Calculated properties

Task: estimate the DFT (PBEsol) result for BaSrSb2H2 (P1).
Answer: lattice constant a 5.236 Å, lattice parameter b 5.236 Å, cell parameter along the c axis 6.480 Å, ρ_calc 4.984 g cm⁻³, mean nearest-neighbour (NN) spacing 2.133 Å and average bond length from Ba to its 2 closest atoms 2.793 Å

Task: estimate the HSE06 hybrid DFT result for the (110) surface of Mg4Sn3 (Immm) (7.9 Å film) (remark: doubtful: it includes the strain energy of another functional's geometry).
Answer: surface energy γ 0.47 J/m²

Task: estimate the r2SCAN meta-GGA result for Zn substituting for Sn in TiRhCoSn (F-43m) (1 in 8) (remark: not the ground state).
Answer: lattice constant a 6.185 Å, ⟨d⟩ from the doped site to its 8 NNs 2.627 Å and relative variation of the volume per atom -1.475 %

Task: estimate the PBEsol+D3(BJ) result for Sr2SnS3 (C2/c) (remark: doubtful).
Answer: hole effective mass mh* harmonically averaged over directions 0.475 m_0

Task: estimate the DFT-LDA result for the (010) TiPt2 surface (Immm) (9.4 Å thick).
Answer: workfunction 4.41 eV

Task: estimate the HSE06 hybrid DFT result for neutral V_In in BaAg3In4 (P4/mmm) (periodic cell with 32 atoms).
Answer: D(E) averaged from about 0.4 eV below to about 0.4 eV above EF 0.393 states/eV per atom

Q: What does r2SCAN meta-GGA give for ScCuB (Cmcm)?
A: The lattice constant a is 3.440 Å, the lattice parameter b is 13.94 Å and the cell parameter along the c axis is 3.126 Å.

Q: What does PET-MAD-S 1.6 (machine-learned potential) give for Zr2Zn2GaAl (P-6m2)?
A: The frequency of the lowest Γ-point optical mode (negative values denote imaginary frequencies) is 20.21 cm⁻¹.

Q: What does DFT (PBEsol) give for the (110) thortveitite-type scandium pyrogermanate surface (5.1 Å thick)?
A: The E_vac − E_CBM is 3.39 eV.

Q: What does r2SCAN meta-GGA give for La_Y in Y3AlO (Pm-3m) (1-in-24 replacement)?
A: The D(E) averaged from about 0.4 eV below to about 0.4 eV above EF is 0.561 states/eV per atom.

Q: What does HSE06 hybrid DFT give for the (100) zinc(II) oxide surface (Pnma) (8.5 Å thick)?
A: The calculated band gap is 2.84 eV.
As measured, bulk ZnO (wurtzite, P63mc) has a band gap of 3.37 eV (bulk).

Q: What does r2SCAN meta-GGA give for the (110) CrMoAs2 surface (Pmc21) (14.5 Å thick) (remark: doubtful)?
A: The workfunction is 4.97 eV.